| Formula | Space group | System | Method | Remark | Smallest-magnitude principal value of the ²⁹Si hyperfine tensor [MHz] | Intermediate-magnitude principal value of the ²⁹Si hyperfine tensor [MHz] | ²⁹Si principal hyperfine coupling constant of largest magnitude [MHz] |
|---|---|---|---|---|---|---|---|
| alpha-quartz SiO2 | P3221 | B on Si's site next to Ga on Si's site, charge -1, spin 1/2, about C1 symmetry, nucleus: Si with 4 O at 1.60 to 1.62 Å, 3.56 Å from the atom with the most spin | HSE06 | the isotropic part lacks core polarization | 1.22 | 2.62 | 2.97 |
| β-silicon nitride | P6_3/m | nitrogen interstitial (N_i), charge -2, spin 1/2, about C1 symmetry, nucleus: Si with 5 N at 1.76 to 1.86 Å, 1.76 Å from the atom with the most spin | HSE06 | this charge is never the stable one; the isotropic part lacks core polarization | 27.2 | 28.7 | 29.9 |